Computed values

α-quartz SiO2(10-10) with 7.6 vicinal silanols per nm², etch step (*O)2SiF2 + H2O(g) → (*O)SiF2(OH) + *OH (H2O breaking the Si-O back bond; once the site has reacted with 1 HF), 1.31 nm² cell; transition-state theory on r²SCAN+rVV10 (remark: this method missed its lab check on barriers; a higher saddle may lie on the way); log10 of the rate of passage through the TS in s⁻¹ per free site from the gas-phase reactant at 1 Torr and 250 °C -3.6; log10 of the rate of passage through the TS in s⁻¹ per free site from the gas-phase reactant at 1 Torr and 600 °C -1.5; log10 of the rate constant in s⁻¹ for reaction from the adsorbed state at 25 °C -8.4; log10 of the rate constant in s⁻¹ for reaction from the adsorbed state at 250 °C 0.2; log10 of the rate constant in s⁻¹ for reaction from the adsorbed state at 600 °C 4.8
amorphous InGaZnO₄ with a low mass density of 5.24 g cm⁻³, O atom (neighbours Ga at 1.82 Å (which has 4 O), Zn at 1.99 Å (5 O), In at 2.05 Å (6 O)), quenched sample no. 5, free of defects, convolved with a 1 eV broadening function, energies calibrated on the observed peak of ZnO; r²SCAN with a full core hole (remark: not checked against measurements; a learned potential made the glass); oxygen K-edge photoabsorption cross section at peak 1 of 4 1.07 Mb; cross section at the 2nd of 4 maxima in the O K-edge NEXAFS 0.71 Mb; O K-edge XAS peak height (absolute cross section, 3rd of 4 peaks) 0.54 Mb; photoabsorption cross-section σ at O K-edge peak 4 of 4 0.49 Mb
gas-phase protolysis Pt(CH3)3Cp + N2H4 → Pt(NH2NH)(CH3)3 + CpH; r²SCAN-D4//ωB97X-D3(BJ) (remark: the same calculation in ωB97M-V missed its lab check on transition metals' reaction enthalpies); H(products) − H(reactants) at 298 K 119.4 kJ mol⁻¹
a-In–Ga–Zn–O with cation ratio In:Ga:Zn = 3:2:1, In atom (with a share of the trapped electrons; neighbours O at 2.12, 2.20, 2.21 and 2.34 Å; nearest metal Ga at 2.69 Å; 4.77 Å from the defect) at interstitial H (charge -1; as a hydroxyl; nearest metals Ga at 2.3 Å, In at 2.5 Å, Ga at 2.5 Å, In at 2.6 Å and In at 2.9 Å); r²SCAN ΔSCF (remark: not checked against measurements; a learned potential made the glass; metals trap two of the electrons, and in HSE06 such forms are almost never as stable as charge +1; includes a lasting rearrangement of the glass; without the cell's charged background, about 0.2 eV higher per unit of positive charge); In 3d core-level binding energy shift relative to the In average in the defect-free film -0.05 eV
C-doped InAlP₂ (P4̅m2), 1.56% C_P, 3.4×10²⁰ cm⁻³, ordered alloy supercell, periodic charge-neutral doping, pristine r2SCAN lattice constants, SOC not included; TASK on r²SCAN geometries (remark: not checked against measurements); hole–dopant scattering potential (rms matrix element × cell volume) for states 0.48 Å⁻¹ apart and 0.17 eV from the band edge 59 eV Å³
AlN, Tc atom occupying an Al lattice site (Tc_{Al}), total magnetic moment 4 μB for q = 0 and 5 μB for q = -1, metastable configuration at q = 0; r²SCAN + one-dimensional multiphonon theory with HSE06 coupling (remark: such values missed their lab check badly, and real capture can be far faster); σn (direct multiphonon, 300 K, q = 0) 4.5e-18 cm²
ZrHfO₄ (Pc), Cr atom occupying a Hf lattice site (Cr_{Hf}), polar orthorhombic phase, Hf and Zr in alternate (001) planes, charge -1, spin 3/2, about C1 symmetry, nucleus: O with 2 Zr at 2.08 to 2.21 Å, 1 Cr at 2.21 Å and 1 Hf at 2.24 Å, 2.21 Å from the atom with the most spin; hybrid DFT (HSE06); site-projected net spin of p character (PAW sphere) 0.002 electrons
reaction Ru(Me-amd)2(CO)2* → Ru(Me-amd)2(CO)* + CO* on Al/Ru-terminated RuAl(110), Me-amd: N,N'-dimethylacetamidinate; optB88-vdW//rev-vdW-DF2 (remark: the same calculation in rev-vdW-DF2 missed its lab check; the barrier may be too low, as DFT didn't follow the whole path); activation barrier relative to the adsorbed reactant 0.10 eV; transition-state energy referenced to the vapor-phase reactant -4.05 eV
gas-phase reaction of the precursor Rh(hfac)(CO)₂ with the co-reactant H₂O, giving RhH(hfac)(OH)(CO)₂ by oxidative addition, hfac: hexafluoroacetylacetonate; ωB97X-D3(BJ); Hirshfeld partial charge on Rh in the reaction product 0.45 e
C (Fd-3m), Os on C's site, charge +1, spin 1/2, about D2d symmetry, nucleus: Os with 12 C at 1.83 to 2.59 Å, part of the defect and with the most spin; PBEsol on HSE06 geometries (remark: transition-metal guests' couplings missed their lab check; not a gapped ground state in this method; much of the isotropic part may be the PAW potential's error; the PAW potential made test molecules' isotropic parts too large; the orbital term is left out, and may be large; the isotropic part lacks core polarization); ¹⁸⁹Os isotropic hyperfine coupling constant -61.8 MHz
HCOO adsorbed on Ru(0001) precovered with 1.9 (MeCp) per nm², 1.59 nm² cell; RPBE//rev-vdW-DF2 (remark: the same calculation in rev-vdW-DF2 missed its lab check on clean surfaces); formation energy (gas-phase references: H₂O, CH₄, H₂) 1.51 eV
TiN(111) covered by 2/3 ML O + 1/3 ML OH, both on the N sites that continue the bulk lattice, C atom (in C6H19N2Si, which has no bond to the surface; bonded to 3 H and N; C-N 1.46 Å) of reacted SiMe2(NMe2)2 (turned into C6H19N2Si (with H from the slab, with no bond to the surface)), 1.08 nm⁻² coverage; r²SCAN ΔSCF on r²SCAN+rVV10 geometries (remark: not checked against measurements; an idealized termination; other products may be lower; the hole is probably overscreened in this small cell; a charge-transfer final state, so the main line may lie higher); work-function-corrected C 1s BE shift (adsorbate-free surface Φ added) relative to C bonded to 3 H and N in gas-phase Me2Si(NMe2)2 -0.36 eV